Calculated properties

| formula | system | method | ⁶⁹Ga nuclear quadrupole coupling eQV_zz/h [MHz] | atomic spin population (Voronoi partitioning) [electrons] |
|---|---|---|---|---|
| alpha-gallium(III) nitride | F_N–Mn_Ga center, charge +2, spin 2, about Cs symmetry, nucleus: Ga with 4 N at 1.93 to 1.97 Å, 3.02 Å from the atom with the most spin, mean of 2 alike | DD-PBE0 on HSE06 geometries | 9.70 | 0.011 |